DFT results

According to r²SCAN, Y3SbS2 in P-3m1, No. 164 has a magnitude of CQ(S) of 2.18 MHz and a highest NQR transition frequency for S of 1.09 MHz.